| formula | symmetry | system | functional | result |
|---|---|---|---|---|
| YNi2Al2 intermetallic | I4/mmm | neutral Al-on-Ni antisite defect (4-fold site), 30-atom cell | MS-PBEl | N(E) within ~0.4 eV of EF 0.664 states/eV per atom |
| Hf3ZrRh2 intermetallic | P4/mmm | (110) surface, 6.9 Å film | r2SCAN+D3(BJ)+SOC | calculated energy band gap 0.00 eV |
| TiSe | Pnma | (110) surface, 9.0 Å film | PET-OMat-S (machine-learned potential) | surface formation energy 1.12 J/m^2 |
| Ba2Zn4AlSn3 intermetallic | C222 | - | DFT (PBEsol) | N(E) within ~0.4 eV of EF 0.290 states/eV per atom |